Within vdW-DF-cx, Br6CsPSn (P312) is found to have a direction-averaged hole mass m_h (harmonic mean) of 5.001 mₑ. Within r2SCAN, CaGe2O7Ti (C2) is found to have a direction-averaged hole mass m_h (harmonic mean) of 2.083 mₑ. Within r2SCAN, Mg2Pd2TeSeO12 (C2) is found to have a direction-averaged hole mass m_h (harmonic mean) of 2.560 mₑ. Within HSE06, NbO4Rb3 (I-42m) (under biaxial strain of +4.5% in the (100) plane, other dimensions fixed) (remark: doubtful) is found to have a direction-averaged hole mass m_h (harmonic mean) of 4.731 mₑ. Within r2SCAN, Pb4CdSeTe4 (I4/mmm) is found to have a direction-averaged hole mass m_h (harmonic mean) of 0.172 mₑ and a median of the optical transition energies of 2.404 eV. Cd2O6PSb (Cmcm) was studied in r2SCAN, where its direction-averaged hole mass m_h (harmonic mean) equals 3.669 mₑ. α-mercuric sulfide (P = 0.5 GPa) was studied in PBEsol+D3(BJ), where its direction-averaged hole mass m_h (harmonic mean) equals 1.184 mₑ. Within mTASK, Pb2Mg2SSe3 (P3m1) is found to have a direction-averaged hole mass m_h (harmonic mean) of 0.678 mₑ. C2N2O6S2 (C2/c) (P = 6 GPa) was studied in optB88-vdW (remark: doubtful), where its direction-averaged hole mass m_h (harmonic mean) equals 4.313 mₑ. Within TASK, COSe (R3m) (+4.5% (10-10) biaxial strain) (remark: doubtful) is found to have a direction-averaged hole mass m_h (harmonic mean) of 3.426 mₑ. Within PBEsol, Zn2Hf7O16 (R-3) is found to have a direction-averaged hole mass m_h (harmonic mean) of 4.608 mₑ. Within PBEsol+D3(BJ), Al5As5GaSb (Pmm2) (sheared by +4.5% between the [100] and [010] axes) is found to have a direction-averaged hole mass m_h (harmonic mean) of 0.207 mₑ. Br3PbTl (I4/mcm) was studied in PBEsol, where its direction-averaged hole mass m_h (harmonic mean) equals 0.227 mₑ and its relative energy E_rel (reference: Pnma structure) equals 63.84 meV atom⁻¹. KHBr2 (I4/mcm) was studied in rSCAN, where its direction-averaged hole mass m_h (harmonic mean) equals 1.050 mₑ. Within vdW-DF-cx, Ge6H16O4P2 (P-1) is found to have a direction-averaged hole mass m_h (harmonic mean) of 1.458 mₑ. Within PBEsol, Al2AsGa4Sb5 (C2) (under biaxial strain of +1% in the (001) plane, other dimensions fixed) (remark: doubtful: the gap is so narrow that the bands may be inverted) is found to have a direction-averaged hole mass m_h (harmonic mean) of 0.057 mₑ.